DFT results

Tl2HgBr2Cl2 [C2/m] was studied in r2SCAN+rVV10, where its Hg–Cl nearest-neighbor distance equals 2.58 Å, its Hg–Br nearest-neighbor distance equals 2.88 Å and its Tl–Cl nearest-neighbor distance equals 3.04 Å.

Within HSE06 hybrid DFT, the (001) face of BaTi2O5 (barium dititanate) [C2/m] (outermost layer a half-occupied layer of Ba, subsurface O, from the bulk band edges) is found to have an E_vac − E_CBM of 1.75 eV.

Migration of the Mg vacancy in Mg3Nb6O11 [P-3m1] (ion charge: 2, path: the easiest) was studied in r2SCAN on a learned potential's paths, where its migration energy ΔEm equals 1.31 eV.

Within r2SCAN meta-GGA, the (100) face of Ta3GeN [Cmcm] (outermost layer Ta3GeN, subsurface Ta3GeN) is found to have a specific surface energy of 2.42 J/m².

Within r2SCAN with HSE06 band edges, a Ti-site vacancy (V_Ti) in layered perovskite strontium orthotitanate (at the allowed chemical potentials that minimize its formation energy) is found to have a formation energy in the -3 charge state with the Fermi level at the valence band maximum of 8.79 eV and a formation energy in the -4 charge state with the Fermi level at the valence band maximum of 10.77 eV.

A neutral Sr-site vacancy (V_Sr) in brownmillerite Sr2ScGaO5 (Sr-rich) was studied in r2SCAN meta-GGA, where its formation energy without structural relaxation equals 10.12 eV and its total magnetic moment change ΔM equals 0.0 μB.

Within r2SCAN+rVV10, the (10-10) face of La3CuSnSe7 [P6_3] (outermost layer Se, subsurface Se and La) is found to have a specific surface energy of 0.68 J/m².

Ni substituting for Zn (Ni_Zn) in ZnGaON [Pca2_1] was studied in HSE06 hybrid DFT, where its E(+/0) - E_VBM equals 0.51 eV and its E_CBM - E(+/0) equals 2.16 eV.

Within r2SCAN meta-GGA, the (010) face of BaSrAuGe2Si [Fmmm] (outermost layer a half-occupied layer of BaSr, subsurface AuGe2Si) is found to have a surface relaxation Δz of the outer Ba atoms (relative to the slab center, outward positive) of -0.19 Å and a surface relaxation Δz of the outer Sr atoms (relative to the slab center, outward positive) of -0.51 Å.

Diffusion of interstitial Ge in GaAs (gallium arsenide) (charge state +2) was studied in RPA+ on r2SCAN's orbitals, where its E_mig for diffusion in three dimensions equals 1.34 eV.

The (01-1) face of Ba2MoO5 [P1] (outermost layer O (out of BaO), subsurface O, MoO, Ba (out of BaO) and O, from the bulk band edges) was studied in HSE06 hybrid DFT, where its E_vac − E_CBM equals 2.31 eV.

C vacancy in Al4SiC4 [P63mc] (site 2b at 1/3 2/3 0.98) was studied in r2SCAN with HSE06 band edges (remark: further charges may be stable), where its emission linewidth at 300 K for hole capture by the +1 charge state equals 0.43 eV.